monoclinic HfO2 (space group P21/c), Mn on Hf's site, in its lowest form at each charge by DD-r2SCAN (remark: the supercell may bias an open shell's anisotropy; not checked against measurements) -> slope of the formation energy with tensile biaxial strain in the (001) plane (charge -1, Fermi level at the valence band top) 27 meV/%, slope of the formation energy with tensile strain under uniaxial stress along [100] (charge -1, Fermi level at the valence band top) -39 meV/%
alpha-Al2O3 (space group R-3c), hydrogen interstitial paired with silicon replacing aluminum, lowest-energy configuration for each charge state by HSE06 hybrid DFT (remark: the supercell may bias an open shell's anisotropy; not checked against measurements) -> slope of the formation energy with tensile biaxial strain in the (001) plane (charge -1, Fermi level at the valence band top) -360 meV/%, slope of the formation energy with tensile strain under uniaxial stress along [100] (charge -1, Fermi level at the valence band top) -126 meV/%
MgO (space group Fm-3m), Cr on Mg's site, in its lowest form at each charge by HSE06 hybrid DFT (remark: the supercell may bias an open shell's anisotropy; not checked against measurements) -> slope of the formation energy with tensile biaxial strain in the (001) plane (charge 0, minimum over orientations) -79 meV/%, slope of the formation energy with tensile biaxial strain in the (001) plane (charge 0, maximum over orientations) 32 meV/%, slope of the formation energy with tensile strain under uniaxial stress along [110] (charge 0, minimum over orientations) -38 meV/%, slope of the formation energy with tensile strain under uniaxial stress along [110] (charge 0, maximum over orientations) 15 meV/%
monoclinic ZnGaInO4 (space group P2/m), manganese replacing gallium, ordered cation distribution, stable (not metastable) configuration for each charge state by DD-r2SCAN (remark: the supercell may bias an open shell's anisotropy; not checked against measurements) -> slope of the formation energy with tensile biaxial strain in the (001) plane (charge 0) -84 meV/%, slope of the formation energy with tensile strain under uniaxial stress along [100] (charge 0) -21 meV/%